DFT results

According to r2SCAN molecular dynamics, one impact of a neutral 5 eV Cl atom on clean W(110) surface (θ_i = 0° from the normal, aim point 0.1 Å off the topmost W, impact parameter b = 0.10 Å (top W) and 1.48 Å (W, 2.1 Å deep), T_slab = 0 K) (remark: one trajectory, not a mean) has a d_max(Cl) below the top atom of the target (negative above it) of -1.69 Å, a projectile–W distance of closest approach of 1.68 Å and a max. recoil energy (target W atoms) of 2.60 eV.
At the r2SCAN molecular dynamics level, one impact of a neutral 5 eV Cl atom on uncovered (-111) face of HfO2 in the monoclinic phase (incident along the normal, aimed at a point 0.1 Å from the highest Hf atom, on a line that passes 1.69 Å from O at the top and 0.10 Å from Hf 0.9 Å below the top, slab at 0 K) (remark: one trajectory, not a mean) shows a d_max(Cl) below the top atom of the target (negative above it) of -0.94 Å, a projectile–Hf distance of closest approach of 1.86 Å, a projectile–O distance of closest approach of 2.01 Å, a max. recoil energy (target O atoms) of 0.52 eV and a max. recoil energy (target Hf atoms) of 2.12 eV.